Compound & Case & Method & Remark & Back-bond strength as mean ICOHP before modification, Ga–As bonds that stay intact at surface Ga bonding to 1 added Cl [eV] & Final-state average ICOHP of the unbroken back bonds to As of surface Ga atoms having 1 added Cl neighbours [eV] \\
\hline
Cl-adsorbed GaAs(110) (θ = 11.8 Cl/nm², initially adsorbate-free surface) & 1.35 nm² surface cell & r²SCAN+rVV10 & a rebuilt layer, which a real surface needn't reach; from a provisional projection & -4.89 & -5.09 \\